Calculated properties

rocksalt LuS (110) (Fm-3m), 5.6 Å film / GGA-PBEsol / vacuum work function: 3.17 eV
Ir6Pt (Immm), Co substituting for Pt, 14.3% Co / GGA-PBEsol / mean density of states in a window of roughly ±0.4 eV centred on E_F: 1.008 states/eV per atom / spin polarization ratio near the Fermi energy: -0.33 % / maximum spin magnetic moment on a single atom: 1.451 Bohr magnetons